Computed values

Q: What does LDA give for MgSc4CdAl2 (R-3m)?
A: The density of electronic states g(E) within roughly 0.4 eV on either side of the Fermi level is 0.698 states/eV per atom.

Task: estimate the PBEsol result for Zr-site Hf (Hf_Zr) in ordered Zr0.5Ti0.5Si (#31) (Hf doping level: 25%).
Answer: density of electronic states g(E) within roughly 0.4 eV on either side of the Fermi level 0.361 states/eV per atom

Q: What does r2SCAN give for CoCuAl2 (P4/mmm)?
A: The density of electronic states g(E) within roughly 0.4 eV on either side of the Fermi level is 0.416 states/eV per atom.

Task: estimate the r2SCAN result for a neutral Co vacancy defect (Vac_Co) (site 2 of 2) in Co3NiSi8 (#12) (36-atom supercell).
Answer: density of electronic states g(E) within roughly 0.4 eV on either side of the Fermi level 0.230 states/eV per atom

Task: estimate the r2SCAN result for W3GeSi5 (#42).
Answer: density of electronic states g(E) within roughly 0.4 eV on either side of the Fermi level 0.113 states/eV per atom

Q: What does TPSS give for a neutral Ta vacancy defect (Vac_Ta) (4-fold site) in pentatantalum trisilicide (#69) (32-atom supercell)?
A: The density of electronic states g(E) within roughly 0.4 eV on either side of the Fermi level is 0.363 states/eV per atom.

Task: estimate the LDA result for manganous sulfide (#225).
Answer: density of electronic states g(E) within roughly 0.4 eV on either side of the Fermi level 0.830 states/eV per atom, degree of spin polarisation around E_F -30.77 % and largest on-site spin moment 3.024 Bohr magnetons
In experiments on MnS (α, Fm-3m), the ordered moment is 5 μB (for Mn, low temperature, neutron diffraction).

Q: What does PBEsol give for a neutral Ga-on-Cu antisite in BaCuGaP2 (I-4m2) (25-atom cell) (remark: doubtful)?
A: The density of electronic states g(E) within roughly 0.4 eV on either side of the Fermi level is 0.206 states/eV per atom.